In₁₄NbTe₁₄ in P-1, no. 2 / r²SCAN+rVV10 / theoretical density 5.83 g/cm3 / energy above the convex hull of competing phases 99 meV per atom / cohesive energy 3.05 eV atom⁻¹
GdZr3N4 in Pm-3m / r2SCAN / theoretical density 7.92 g/cm3 / energy above the convex hull of competing phases 79 meV per atom / cohesive energy 6.88 eV atom⁻¹ / electronic density of states at the Fermi level N(E_F) 0.29 per eV per atom
In₄Hf₉N₆ in P-6m2, no. 187 / r2SCAN / theoretical density 12.08 g/cm3 / energy above the convex hull of competing phases 17 meV per atom / cohesive energy 6.34 eV atom⁻¹ / electronic density of states at the Fermi level N(E_F) 0.28 per eV per atom
Ti₁₆Os₁₆Ir₁₆Ga₁₅Ge in Cm, no. 8 / r2SCAN / theoretical density 14.67 g/cm3 / energy above the convex hull of competing phases 11 meV per atom / cohesive energy 6.42 eV atom⁻¹ / electronic density of states at the Fermi level N(E_F) 0.15 per eV per atom
In₉S₈ in R3m, no. 160 / r²SCAN+rVV10 / theoretical density 4.30 g/cm3 / energy above the convex hull of competing phases 97 meV per atom / cohesive energy 3.40 eV atom⁻¹ / electronic density of states at the Fermi level N(E_F) 0.25 per eV per atom
TlRh₃O₆ in Cmcm, no. 63 / r2SCAN / theoretical density 6.56 g/cm3 / energy above the convex hull of competing phases 56 meV per atom / cohesive energy 4.42 eV atom⁻¹ / electronic density of states at the Fermi level N(E_F) 0.70 per eV per atom
ordered W₀.₅Mo₀.₅SeS in Pmma, no. 51 / r²SCAN+rVV10 / theoretical density 7.16 g/cm3 / energy above the convex hull of competing phases 12 meV per atom / cohesive energy 5.15 eV atom⁻¹
CrB-type NbB / r2SCAN / theoretical density 7.54 g/cm3 / energy above the convex hull of competing phases -49 meV per atom / cohesive energy 7.16 eV atom⁻¹ / electronic density of states at the Fermi level N(E_F) 0.23 per eV per atom [expt.: density = 7.5 g/cm³ (theoretical (X-ray) density)]
Hf₄Zr₈C₈S₅ in Pm, no. 6 / r2SCAN / theoretical density 7.49 g/cm3 / energy above the convex hull of competing phases 48 meV per atom / cohesive energy 7.22 eV atom⁻¹ / electronic density of states at the Fermi level N(E_F) 0.19 per eV per atom
NbCr₄N in P4/nmm, no. 129 / r2SCAN / theoretical density 7.10 g/cm3 / energy above the convex hull of competing phases 43 meV per atom / cohesive energy 4.60 eV atom⁻¹ / electronic density of states at the Fermi level N(E_F) 0.24 per eV per atom
Ag₄AuRu₃(SO₄)₈ in P-1, no. 2 / r2SCAN / theoretical density 4.53 g/cm3 / energy above the convex hull of competing phases 20 meV per atom / cohesive energy 4.19 eV atom⁻¹
CdPoO₃ in R3c, no. 161 / r2SCAN / theoretical density 8.18 g/cm3 / cohesive energy 3.50 eV atom⁻¹
InZrN2 in R-3m / r2SCAN / theoretical density 7.74 g/cm3 / cohesive energy 5.13 eV atom⁻¹ / electronic density of states at the Fermi level N(E_F) 0.39 per eV per atom
Co₃Pt in Amm2, no. 38 / r2SCAN / theoretical density 12.86 g/cm3 / energy above the convex hull of competing phases 64 meV per atom / cohesive energy 5.02 eV atom⁻¹ / electronic density of states at the Fermi level N(E_F) 0.73 per eV per atom
CsSrRu₄As₄ in P4/mmm, no. 123 / PBEsol / theoretical density 7.19 g/cm3 / electronic density of states at the Fermi level N(E_F) 0.40 per eV per atom
Na₆SbAsO₆ in Fmm2, no. 42 / r2SCAN / theoretical density 3.48 g/cm3 / energy above the convex hull of competing phases 0 meV per atom / cohesive energy 3.78 eV atom⁻¹